Simulation summary

1. Pb₃SeTe₂ (C2/c, #15): PET-OMat-S (machine-learned potential) volume 34 Å3/atom
2. Mn₂B₂Si (Cmmm, #65), -0.8% biaxial strain in the (001) plane: r²SCAN+rVV10 electronic density of states near the Fermi level (within about 0.2 eV) 0.345 states/eV per atom, ΔE vs. the undeformed cell 2.361 meV per atom, avg. in-plane stress (+ = tension) -5.726 GPa
3. ScSbSe₃ (P2₁/m, #11): GGA-PBEsol m_e* 0.58 m_e
4. WRh (P4/mmm): GGA-PBEsol incompressibility 324 GPa
5. Ag₂HgGeS₄ (I4̄2m, #121), -2% biaxial strain in the (001) plane: PET-OMAD-S (machine-learned potential) volume 22 Å3/atom
6. Mg₂Hf₂AsP₃ (Pm, #6), at 6 GPa: r²SCAN longest Mg–X distance (X = first-shell neighbor) 2.654 Å, dilatation ΔV/V -5.623 %
7. intermetallic CaScCu₂Sn₂ (P3̄m1, #164): HSE enthalpy of formation -0.5 eV/atom
8. SrPbHf₂S₂O₄ (Cm, #8): GGA-PBEsol orientationally averaged electronic relative permittivity ε_r,∞ 6.750, directionally averaged long-wavelength refractive index 2.598